Crystal & Space group & Case & Theory & Remark & Result \\
\hline
triclinic C$_{4}$H$_{9}$NO$_{2}$Se & P$\bar{1}$, #2 & +1% [010] uniaxial strain, lateral dimensions fixed & r2SCAN+D3(BJ) & doubtful & hole mass (harmonic mean over directions) 2.699 m_e \\
In2CS & I-42d & +3% uniaxial strain along [110] & r2SCAN & - & hole mass (harmonic mean over directions) 0.207 m_e; median energy of the optical transitions 4.929 eV; energy relative to the unstrained cell 5.554 meV/atom; uniaxial stress, positive in tension 2.869 GPa \\
rhombohedral Ga$_{4}$B$_{3}$As$_{7}$ & R3m, #160 & (0001)-plane biaxial strain: -1% & PBEsol & doubtful: the gap is so narrow that the bands may be inverted & hole mass (harmonic mean over directions) 0.140 m_e \\
rhombohedral Ga$_{2}$B$_{2}$P$_{3}$Sb & R3m, #160 & (0001)-plane biaxial strain: +3% & r2SCAN & - & hole mass (harmonic mean over directions) 0.210 m_e; energy relative to the unstrained cell 21.68 meV/atom; mean in-plane stress, positive in tension 6.300 GPa \\